Simulation summary

Within r²SCAN+rVV10, a single Co adatom at a close-packed step of Au(100) is found to have a first-neighbour Au distance at the step foot of 2.55 Å, a Bader charge at the step's foot of 0.56 e and an unsigned Hirshfeld atomic spin moment at the foot of the step of 2.15 μ_B.